Computed values

When LaP2Rh [R-3m, rhombohedral] is calculated with r2SCAN meta-GGA, the lanthanum 5d occupation number per atom is 2.2, the lanthanum 4f occupation number per atom is 0.3, the La 4f-band center vs. E_F (occupied states) is -2.15 eV, the rhodium 4d occupation number per atom is 8.2, the Rh 4d-band center vs. E_F (occupied states) is -3.63 eV and the phosphorus 3p occupation number per atom is 3.5.
We ran r2SCAN meta-GGA on AlCr8HfTa2 [P3m1, trigonal] and found that its aluminum 3p occupation number per atom is 2.4 and its Al 3p-band center vs. E_F (occupied states) is -3.19 eV.
When Ca2Ga3Zn2 [C2/m, monoclinic] is calculated with r2SCAN meta-GGA, the zinc 3d occupation number per atom is 10, the Zn 3d-band center vs. E_F (occupied states) is -7.42 eV, the gallium 4s occupation number per atom is 1.3, the Ga 4s-band center vs. E_F (occupied states) is -6.40 eV, the gallium 4p occupation number per atom is 3.0 and the Ga 4p-band center vs. E_F (occupied states) is -2.72 eV.
When Cl3KTi [P1, triclinic] is calculated with r2SCAN+U+rVV10, the potassium 3p occupation number per atom is 6.0, the band center ε_3p − E_VBM of occupied K states is -14.60 eV, the titanium 3d occupation number per atom is 2.7, the band center ε_3d − E_VBM of occupied Ti states is -1.79 eV, the chlorine 3p occupation number per atom is 5.6 and the band center ε_3p − E_VBM of occupied Cl states is -4.61 eV.
We ran r2SCAN meta-GGA on Mg6PdPt [R-3m, rhombohedral] and found that its palladium 4d occupation number per atom is 9.7, its Pd 4d-band center vs. E_F (occupied states) is -3.18 eV, its platinum 5d occupation number per atom is 9.5 and its Pt 5d-band center vs. E_F (occupied states) is -3.32 eV.
We ran r2SCAN+U on F5FeSc [P2_1/c, monoclinic] and found that its iron 3d occupation number per atom is 6.1, its band center ε_3d − E_VBM of occupied Fe states is -3.23 eV, its scandium 3d occupation number per atom is 1.0, its band center ε_3d − E_VBM of occupied Sc states is -5.69 eV, its fluorine 2p occupation number per atom is 5.6 and its band center ε_2p − E_VBM of occupied F states is -4.98 eV.
We ran r2SCAN meta-GGA on In (indium) [R-3m, rhombohedral] and found that its indium 5s occupation number per atom is 1.2, its In 5s-band center vs. E_F (occupied states) is -4.97 eV, its indium 5p occupation number per atom is 1.8 and its In 5p-band center vs. E_F (occupied states) is -3.30 eV.
When NiPd4Pt2 [Cmmm, orthorhombic] is calculated with r2SCAN meta-GGA, the nickel 3d occupation number per atom is 8.7, the Ni 3d-band center vs. E_F (occupied states) is -2.19 eV, the palladium 4d occupation number per atom is 9.3, the Pd 4d-band center vs. E_F (occupied states) is -2.79 eV, the platinum 5d occupation number per atom is 8.9 and the Pt 5d-band center vs. E_F (occupied states) is -3.17 eV.
We ran r2SCAN+rVV10 on C10H10O2 [P-1, triclinic] and found that its carbon 2p occupation number per atom is 2.8, its band center ε_2p − E_VBM of occupied C states is -4.86 eV, its hydrogen 1s occupation number per atom is 0.6, its band center ε_1s − E_VBM of occupied H states is -5.64 eV, its oxygen 2p occupation number per atom is 4.7 and its band center ε_2p − E_VBM of occupied O states is -4.12 eV.
We ran r2SCAN meta-GGA on Al4AuNiY2 [Amm2, orthorhombic] and found that its aluminum 3p occupation number per atom is 2.3 and its Al 3p-band center vs. E_F (occupied states) is -3.11 eV.
When LaPdY [P2_1/c, monoclinic] is calculated with r2SCAN meta-GGA, the lanthanum 5d occupation number per atom is 2.2, the La 5d-band center vs. E_F (occupied states) is -1.53 eV, the lanthanum 4f occupation number per atom is 0.1, the La 4f-band center vs. E_F (occupied states) is -1.69 eV, the yttrium 4d occupation number per atom is 1.9 and the Y 4d-band center vs. E_F (occupied states) is -1.44 eV.
When Ca2Rh3IrGa4 [P-4m2] is calculated with r2SCAN meta-GGA, the rhodium 4d occupation number per atom is 8.5, the Rh 4d-band center vs. E_F (occupied states) is -2.34 eV, the iridium 5d occupation number per atom is 8.2, the Ir 5d-band center vs. E_F (occupied states) is -2.39 eV, the gallium 4s occupation number per atom is 1.2 and the Ga 4s-band center vs. E_F (occupied states) is -6.83 eV.
When CeCl4H2Pr [P-6m2, hexagonal] is calculated with r2SCAN+rVV10, the cerium 5d occupation number per atom is 1.7, the cerium 4f occupation number per atom is 1.2, the band center ε_4f − E_VBM of occupied Ce states is -0.32 eV, the praseodymium 5d occupation number per atom is 1.7, the hydrogen 1s occupation number per atom is 1.1 and the band center ε_1s − E_VBM of occupied H states is -3.48 eV.
When AsHfMn [Pnma, orthorhombic] is calculated with r2SCAN meta-GGA, the arsenic 4p occupation number per atom is 3.8 and the As 4p-band center vs. E_F (occupied states) is -5.00 eV.
When SrRu2Ga2B [P4/mmm] is calculated with r2SCAN meta-GGA, the boron 2p occupation number per atom is 2.3 and the B 2p-band center vs. E_F (occupied states) is -3.53 eV.
When Ba2CaCuF14Mo2 [C2/c, monoclinic] is calculated with r2SCAN+U, the fluorine 2p occupation number per atom is 5.7 and the band center ε_2p − E_VBM of occupied F states is -4.32 eV.